{"formula": "Lu6HfO11", "sg": "Cmc21, #36", "xc": "PBE0", "electronic permittivity": 3.33, "lowest optical vibration at Γ [cm⁻¹]": 22, "highest vibration at Γ, with the longitudinal shift [cm⁻¹]": 710}
{"formula": "PrRuO4", "sg": "P21/c, #14", "xc": "PBEsol+U, on the structure from r²SCAN+U", "electronic permittivity": 9.39}
{"formula": "Gd2W3O12", "sg": "P213, #198", "xc": "hybrid DFT (HSE06)", "electronic permittivity": 2.47, "lowest optical vibration at Γ [cm⁻¹]": 34, "highest vibration at Γ, with the longitudinal shift [cm⁻¹]": 1032, "width of negative permittivity between 770 and 1250 cm⁻¹ [cm⁻¹]": 127}
{"formula": "NaAu3Ga4S8", "sg": "P1, #1", "xc": "r²SCANh", "electronic permittivity": 5.23, "lowest optical vibration at Γ [cm⁻¹]": 29, "highest vibration at Γ, with the longitudinal shift [cm⁻¹]": 406}
{"formula": "CaNb2O6", "sg": "Pbcn", "xc": "DFT (r2SCAN)", "electronic permittivity": 4.37, "lowest optical vibration at Γ [cm⁻¹]": 59, "highest vibration at Γ, with the longitudinal shift [cm⁻¹]": 906, "lowest polar vibration [cm⁻¹]": 108, "static birefringence": 0.79}
{"formula": "Na2CuTiO4", "sg": "P-1, #2", "xc": "HSE06, on the structure from r²SCAN+U", "electronic permittivity": 3.95}
{"formula": "ordered Hf0.5Zr0.5O2", "sg": "Cmmm, #65", "xc": "PBE0", "electronic permittivity": 4.19, "lowest optical vibration at Γ [cm⁻¹]": 116, "highest vibration at Γ, with the longitudinal shift [cm⁻¹]": 796}
{"formula": "Li4MgPtS4", "sg": "C2/m, #12", "xc": "HSEsol", "electronic permittivity": 4.83, "lowest optical vibration at Γ [cm⁻¹]": 37, "highest vibration at Γ, with the longitudinal shift [cm⁻¹]": 491}
{"formula": "Li2Sr2Ca2Ge2Te4Se3", "sg": "R-3m, #166", "xc": "DFT (r2SCAN)", "electronic permittivity": 8.42}
{"formula": "PbTi2GeO6", "sg": "R3", "xc": "DFT (r2SCAN)", "electronic permittivity": 5.50, "lowest optical vibration at Γ [cm⁻¹]": 57, "highest vibration at Γ, with the longitudinal shift [cm⁻¹]": 734}
{"formula": "Na3(CN2)(N3)", "sg": "Pm-3m", "xc": "DFT (r2SCAN)", "electronic permittivity": 2.51, "lowest optical vibration [cm⁻¹]": 46, "highest vibration at Γ, with the longitudinal shift [cm⁻¹]": 2133, "polar coupling factor 1/ε∞ − 1/ε0": 0.230}
{"formula": "LaGdCuTiO6", "sg": "P-1, #2", "xc": "HSE06, on the structure from r²SCAN+U", "electronic permittivity": 4.89}